{"compound": "a free-standing (011) film of 8 cation layers cut from monoclinic (P21/c) ZrO2", "system": "with 1 × (O added as a peroxide) on each face per 38 Å² cell", "method": "HSE06 on r²SCAN+rVV10 geometries", "remark": "this method missed its lab check; the k-mesh can miss a band edge", "ionisation potential from the bulk valence band maximum averaged over the two faces [eV]": 7.96}
{"compound": "unsupported (100) nanosheet comprising 8 cationic layers of t-HfO2 (P42/nmc)", "system": "indexed with a = 3.6 Å, b = 3.6 Å, c = 5.2 Å, coverage of 1 HCl per 37 Å² on each surface", "method": "one-shot HSE06 on r²SCAN+rVV10 orbitals and geometries", "remark": "not checked against measurements; sensitive to the arrangement of H; the k-mesh can miss a band edge", "energy from the valence band maximum to the vacuum level (average of both surfaces) [eV]": 8.73, "EA (average of both surfaces) [eV]": 2.72, "calculated electronic band gap (counting any surface states) [eV]": 6.02}
{"compound": "a free-standing (101) film of 8 cation layers cut from polar orthorhombic (Pca21) Hf0.5Zr0.5O2", "system": "polar axis c, Hf and Zr in alternate planes, with 2 × (OH⁻ added on the positive face and H⁺ added on the negative face) per 37 Å² cell", "method": "one-shot HSE06 on r²SCAN+rVV10 orbitals and geometries", "remark": "not checked against measurements; it may have no barrier to the lower form; sensitive to the arrangement of H; only metastable; the k-mesh can miss a band edge", "ionisation energy of the positively polarised face [eV]": 6.53, "IP (P⁻ surface) [eV]": 5.96, "Eea (positively polarised face) [eV]": 1.78, "electron affinity (EA) on the face with negative polarisation charge [eV]": 1.21, "calculated electronic band gap (counting any surface states) [eV]": 4.75}